Computed values

Within r2SCAN+rVV10, InSbSe4 (space group P2/m) is found to have a volume-normalised absorption cross-section of a small spherical particle in water over 400–700 nm of 6.3 μm²/μm³ and a volume-normalised absorption cross-section of a small spherical particle in water over 700–1350 nm of 4.9 μm²/μm³.

Within r²SCAN, SrY5S6 (space group C2/m) is found to have a volume-normalised absorption cross-section of a small spherical particle in water over 400–700 nm of 60 μm²/μm³ and a volume-normalised absorption cross-section of a small spherical particle in water over 700–1350 nm of 3.4 μm²/μm³.

Within r²SCAN, CuGaAl (space group F-43m) is found to have a volume-normalised absorption cross-section of a small spherical particle in water over 400–700 nm of 11 μm²/μm³ and a volume-normalised absorption cross-section of a small spherical particle in water over 700–1350 nm of 4.9 μm²/μm³.

Within r²SCAN, Mg3Cu4Ge2 (space group P-62m) is found to have a volume-normalised absorption cross-section of a small spherical particle in water over 400–700 nm of 17 μm²/μm³ and a volume-normalised absorption cross-section of a small spherical particle in water over 700–1350 nm of 4.7 μm²/μm³.

Within r²SCAN, MgFe4Al8 (space group I4/mmm) is found to have a volume-normalised absorption cross-section of a small spherical particle in water over 400–700 nm of 14 μm²/μm³ and a volume-normalised absorption cross-section of a small spherical particle in water over 700–1350 nm of 5.5 μm²/μm³.

Within r²SCAN, ordered Mg2.5Zn0.5Ag2 (space group P4/mmm) is found to have a volume-normalised absorption cross-section of a small spherical particle in water over 400–700 nm of 9.3 μm²/μm³ and a volume-normalised absorption cross-section of a small spherical particle in water over 700–1350 nm of 2.7 μm²/μm³.

Pt9ZnSn2 (space group P4/mmm) was studied in r²SCAN, where its volume-normalised absorption cross-section of a small spherical particle in water over 400–700 nm equals 10 μm²/μm³ and its volume-normalised absorption cross-section of a small spherical particle in water over 700–1350 nm equals 2.4 μm²/μm³.

Mn2FePt (space group I-4m2) was studied in r²SCAN, where its volume-normalised absorption cross-section of a small spherical particle in water over 400–700 nm equals 10 μm²/μm³ and its volume-normalised absorption cross-section of a small spherical particle in water over 700–1350 nm equals 4.9 μm²/μm³.

Within r2SCAN+U, Ni2F5 (space group C2/m) is found to have a volume-normalised absorption cross-section of a small spherical particle in water over 400–700 nm of 15 μm²/μm³ and a volume-normalised absorption cross-section of a small spherical particle in water over 700–1350 nm of 17 μm²/μm³.

Y2IrGa3 (space group Cm) was studied in r²SCAN, where its volume-normalised absorption cross-section of a small spherical particle in water over 400–700 nm equals 16 μm²/μm³ and its volume-normalised absorption cross-section of a small spherical particle in water over 700–1350 nm equals 5.3 μm²/μm³.

HfVInC (space group P6_3mc) was studied in r²SCAN, where its volume-normalised absorption cross-section of a small spherical particle in water over 400–700 nm equals 14 μm²/μm³ and its volume-normalised absorption cross-section of a small spherical particle in water over 700–1350 nm equals 4.2 μm²/μm³.

Ba2La2Sb2O (space group I4/mmm) was studied in r2SCAN+rVV10, where its volume-normalised absorption cross-section of a small spherical particle in water over 400–700 nm equals 12 μm²/μm³ and its volume-normalised absorption cross-section of a small spherical particle in water over 700–1350 nm equals 9.1 μm²/μm³.

Within r²SCAN, Zr6As2N (space group C2/m) is found to have a volume-normalised absorption cross-section of a small spherical particle in water over 400–700 nm of 14 μm²/μm³ and a volume-normalised absorption cross-section of a small spherical particle in water over 700–1350 nm of 5.3 μm²/μm³.

Within r²SCAN, ordered Mg1.5Zn4.5Pd (space group Immm) is found to have a volume-normalised absorption cross-section of a small spherical particle in water over 400–700 nm of 13 μm²/μm³ and a volume-normalised absorption cross-section of a small spherical particle in water over 700–1350 nm of 2.7 μm²/μm³.

Sr2AuGa3Ge4 (space group P-4m2) was studied in r²SCAN, where its volume-normalised absorption cross-section of a small spherical particle in water over 400–700 nm equals 13 μm²/μm³ and its volume-normalised absorption cross-section of a small spherical particle in water over 700–1350 nm equals 5.0 μm²/μm³.

ZrNiPtZn (space group F-43m) was studied in r²SCAN, where its volume-normalised absorption cross-section of a small spherical particle in water over 400–700 nm equals 16 μm²/μm³ and its volume-normalised absorption cross-section of a small spherical particle in water over 700–1350 nm equals 7.8 μm²/μm³.